{"compound": "gas-phase ligand exchange Mo(CH2CHCH2)Cp(CO)2 + AlCl3 → MoCpCl(CO)2 + Al(CH2CHCH2)Cl2", "method": "ωB97X-D3(BJ)", "ΔSr(T = 298 K, P = 1 bar) [J/(mol K)]": 47.7, "ΔZPE of reaction [kJ/mol]": -7.0}
{"compound": "gas-phase reaction of RhCl(CO)2 with CH3CH(CH3)OH to form Rh(CH3CH(CH3)O)(CO)2 by proton transfer and HCl elimination", "method": "ωB97X-D3(BJ)", "ΔSr(T = 298 K, P = 1 bar) [J/(mol K)]": -48.1, "ΔZPE of reaction [kJ/mol]": -15.6}
{"compound": "gas-phase reaction CH3CH2SH + Si(O)(OSiH3)3 → CH3CHSH + Si(OH)(OSiH3)3", "system": "second reactant: a molecular model of a non-bridging oxygen, which is an Si-O radical; surface modeled: silica", "method": "ωB97X-D3(BJ)", "ΔSr(T = 298 K, P = 1 bar) [J/(mol K)]": 2.7, "ΔZPE of reaction [kJ/mol]": -6.6}
{"compound": "gas-phase proton-transfer reaction CuI + N2H4 → Cu(NH2NH) + HI", "method": "ωB97X-D3(BJ)", "ΔSr(T = 298 K, P = 1 bar) [J/(mol K)]": 4.8, "ΔZPE of reaction [kJ/mol]": -17.1}
{"compound": "the gas-phase reaction MoO2Cl2 + C6H5OH → MoO2(OC6H5)Cl + HCl", "system": "second reactant: a molecular model of a phenolic hydroxyl; surface modeled: an oxidised carbon mask, or a resist", "method": "ωB97X-D3(BJ)", "ΔSr(T = 298 K, P = 1 bar) [J/(mol K)]": -19.6, "ΔZPE of reaction [kJ/mol]": -12.1}
{"compound": "homogeneous gas reaction SiHCl3 + SiH3 → SiHCl2 + SiH3Cl (abstraction route)", "method": "ωB97X-D3(BJ)", "ΔSr(T = 298 K, P = 1 bar) [J/(mol K)]": 16.3, "ΔZPE of reaction [kJ/mol]": 5.2}
{"compound": "ligand redistribution WF6(g) + BCl3(g) → WClF5(g) + BCl2F(g)", "method": "ωB97X-D3(BJ)", "ΔSr(T = 298 K, P = 1 bar) [J/(mol K)]": 23.2, "ΔZPE of reaction [kJ/mol]": 1.1}
{"compound": "vapor-phase oxidative addition (OA) step Ni(PF3)3 + SiH2Cl2 → Ni(SiH2Cl)Cl(PF3)3", "method": "ωB97X-D3(BJ)", "remark": "a species has a lower, rearranged form", "ΔSr(T = 298 K, P = 1 bar) [J/(mol K)]": -188.6, "ΔZPE of reaction [kJ/mol]": 5.6}
{"compound": "gas-phase oxidative addition Ru(Me-amd)2(CO) + HCl → RuH(Me-amd)2Cl(CO)", "system": "Me-amd: N,N'-dimethylacetamidinate", "method": "ωB97X-D3(BJ)", "remark": "a species has a lower, rearranged form", "ΔSr(T = 298 K, P = 1 bar) [J/(mol K)]": -185.3, "ΔZPE of reaction [kJ/mol]": 16.1}
{"compound": "gas-phase proton-transfer reaction MoO2Br2 + HCl → MoO2BrCl + HBr", "method": "ωB97X-D3(BJ)", "ΔSr(T = 298 K, P = 1 bar) [J/(mol K)]": 7.5, "ΔZPE of reaction [kJ/mol]": -0.7}
{"compound": "gas-phase ligand exchange Ir(C2H4)2Cp + Al(CH3)3 → Ir(C2H4)2(CH3) + Al(CH3)2Cp", "method": "ωB97X-D3(BJ)", "ΔSr(T = 298 K, P = 1 bar) [J/(mol K)]": 20.4, "ΔZPE of reaction [kJ/mol]": -2.4}
{"compound": "ligand redistribution CuI(g) + AlCl3(g) → CuCl(g) + AlCl2I(g)", "method": "ωB97X-D3(BJ)", "ΔSr(T = 298 K, P = 1 bar) [J/(mol K)]": 9.6, "ΔZPE of reaction [kJ/mol]": -0.8}
{"compound": "ligand redistribution TiF4(g) + SiH2Cl2(g) → TiClF3(g) + SiH2ClF(g)", "method": "ωB97X-D3(BJ)", "ΔSr(T = 298 K, P = 1 bar) [J/(mol K)]": 16.3, "ΔZPE of reaction [kJ/mol]": 0.8}
{"compound": "homogeneous gas reaction Al(C2H5)3 + CH3 → Al(C2H4)(C2H5)2 + CH4 (abstraction route)", "method": "ωB97X-D3(BJ)", "ΔSr(T = 298 K, P = 1 bar) [J/(mol K)]": -14.2, "ΔZPE of reaction [kJ/mol]": 7.9}
{"compound": "gas-phase reaction Al(CH3CH(CH3)O)(CH3)2 + Si(OCH3)(OSiH3)3 → Al(CH3O)(CH3)2 + Si(OSiH3)3(OCH(CH3)2)", "system": "second reactant: a molecular model of a methoxy group; surface modeled: silica", "method": "ωB97X-D3(BJ)", "remark": "the pair has a much lower bound form, so the molecule may stay on the site instead", "ΔSr(T = 298 K, P = 1 bar) [J/(mol K)]": -22.1, "ΔZPE of reaction [kJ/mol]": 0.7}
{"compound": "gas-phase proton-transfer reaction Zn(CH3)2 + HCl → Zn(CH3)Cl + CH4", "method": "ωB97X-D3(BJ)", "ΔSr(T = 298 K, P = 1 bar) [J/(mol K)]": -13.6, "ΔZPE of reaction [kJ/mol]": 11.3}
{"compound": "ligand redistribution TaI5(g) + SiH2Cl2(g) → TaClI4(g) + SiH2ClI(g)", "method": "ωB97X-D3(BJ)", "ΔSr(T = 298 K, P = 1 bar) [J/(mol K)]": 16.8, "ΔZPE of reaction [kJ/mol]": -0.4}
{"compound": "the gas-phase ligand exchange TaCl5 + SiH3N(CH3)2 → Ta(N(CH3)2)Cl4 + SiH3Cl", "method": "ωB97X-D3(BJ)", "ΔSr(T = 298 K, P = 1 bar) [J/(mol K)]": 1.3, "ΔZPE of reaction [kJ/mol]": -0.2}
{"compound": "vapor-phase oxidative addition (OA) step W(CO)5 + SiH2Cl2 → W(SiH2Cl)Cl(CO)5", "method": "ωB97X-D3(BJ)", "ΔSr(T = 298 K, P = 1 bar) [J/(mol K)]": -163.6, "ΔZPE of reaction [kJ/mol]": 3.2}
{"compound": "gas-phase ligand exchange Ru(EtCp)(dmpd) + AlH3 → RuH(EtCp) + AlH2(dmpd)", "system": "dmpd: 2,4-dimethylpentadienyl", "method": "ωB97X-D3(BJ)", "ΔSr(T = 298 K, P = 1 bar) [J/(mol K)]": 70.9, "ΔZPE of reaction [kJ/mol]": -3.0}
{"compound": "gas-phase abstraction Ru(PhEt)(chd) + CH3 → Ru(cyclo[C(CH2CH2)CHCHCHCHCH])(chd) + CH4", "system": "PhEt: ethylbenzene, chd: 1,3-cyclohexadiene", "method": "ωB97X-D3(BJ)", "ΔSr(T = 298 K, P = 1 bar) [J/(mol K)]": -4.2, "ΔZPE of reaction [kJ/mol]": 0.7}
{"compound": "gas-phase reaction Si(CH3)3(NHSi(CH3)3) + Si(OH)2(OSiH3)2 → Si(CH3)3(OSi(OH)(OSiH3)2) + Si(CH3)3(NH2)", "system": "second reactant: a molecular model of a geminal silanol; surface modeled: silica", "method": "ωB97X-D3(BJ)", "ΔSr(T = 298 K, P = 1 bar) [J/(mol K)]": 7.2, "ΔZPE of reaction [kJ/mol]": 0.1}
{"compound": "the gas-phase oxidative addition Rh(C2H4)(acac) + HCl → RhH(C2H4)(acac)Cl", "system": "acac: acetylacetonate", "method": "ωB97X-D3(BJ)", "remark": "a species has a lower, rearranged form", "ΔSr(T = 298 K, P = 1 bar) [J/(mol K)]": -146.6, "ΔZPE of reaction [kJ/mol]": 11.1}
{"compound": "gas-phase reaction MoOCl4 + Si(OH)(OSiH3)3 → Mo(OSi(OSiH3)3)(OH)Cl4", "system": "second reactant: a molecular model of a lone silanol; surface modeled: silica", "method": "ωB97X-D3(BJ)", "ΔSr(T = 298 K, P = 1 bar) [J/(mol K)]": -210.3, "ΔZPE of reaction [kJ/mol]": 5.8}